Q: What does PBE0-D3(BJ)//ωB97X-D3(BJ) give for gaseous FCO (name: fluoroformyl radical)?
A: The adiabatic ionization energy is 9.45 eV.

Q: What does CCSD(T)//ωB97X-D3(BJ) give for gaseous CH3CO (name: acetyl radical)?
A: The adiabatic ionization energy is 6.93 eV and the electron affinity (adiabatic) is 0.43 eV.

Q: What does ωB97M-V//ωB97X-D3(BJ) give for gaseous Ga(NMe2)3 (name: tris(dimethylamido)gallium) (remark: not checked against measurements)?
A: The adiabatic ionization energy is 7.33 eV, the electron affinity (adiabatic) is 0.08 eV and the negative-ion vertical detachment energy is 1.03 eV.

Q: What does PBE0-D3(BJ)//ωB97X-D3(BJ) give for gaseous AlMe2(NiPr2) (name: (diisopropylamido)dimethylaluminium) (remark: not checked against measurements)?
A: The adiabatic ionization energy is 7.03 eV.

Task: estimate the ωB97M-V//ωB97X-D3(BJ) result for gaseous SiH3SiH2NCH(CH3)2 (remark: not checked against measurements).
Answer: adiabatic ionization energy (rearranged cation) 4.57 eV

Q: What does B2GP-PLYP-D3(BJ)//ωB97X-D3(BJ) give for gaseous SiH2F (name: fluorosilyl radical)?
A: The adiabatic ionization energy is 8.02 eV and the electron affinity (adiabatic) is 1.34 eV.

Task: estimate the r²SCAN-D4//ωB97X-D3(BJ) result for gaseous (CH2SiCl2)2 (name: 1,1,3,3-tetrachloro-1,3-disilacyclobutane).
Answer: adiabatic ionization energy 9.40 eV

Task: estimate the B2GP-PLYP-D3(BJ)//ωB97X-D3(BJ) result for gaseous NiCl (name: nickel monochloride) (remark: not checked against measurements; spin-contaminated; an electronic state is unsure).
Answer: adiabatic ionization energy 8.70 eV

Q: What does PBE0-D3(BJ)//ωB97X-D3(BJ) give for gaseous Co(CO)2(NO)(N2) (name: dicarbonyl(dinitrogen)(nitrosyl)cobalt) (remark: not checked against measurements)?
A: The adiabatic ionization energy is 7.64 eV, the electron affinity (vertical) is 0.63 eV, the adiabatic EA with the anion optimized to a complex of weakly interacting fragments is 1.27 eV and the anion VDE (anion is a weakly bound complex of fragments) is 2.13 eV.

Task: estimate the CCSD(T)//ωB97X-D3(BJ) result for gaseous CrBr4 (name: chromium tetrabromide) (remark: not checked against measurements; a large triples correction; a ground state's spin is unsure; spin-contaminated).
Answer: adiabatic ionization energy 9.48 eV

Task: estimate the ωB97M-V//ωB97X-D3(BJ) result for gaseous WCl4Br (name: bromotetrachlorotungsten) (remark: not checked against measurements).
Answer: adiabatic ionization energy 8.75 eV, electron affinity (vertical) 3.31 eV, electron affinity (adiabatic) 3.63 eV and negative-ion vertical detachment energy 3.84 eV

Q: What does r²SCAN-D4//ωB97X-D3(BJ) give for gaseous AlCl2(OtBu) (name: (tert-butoxo)dichloroaluminium) (remark: not checked against measurements)?
A: The adiabatic ionization energy is 9.32 eV, the electron affinity (adiabatic) is 1.03 eV and the negative-ion vertical detachment energy is 2.43 eV.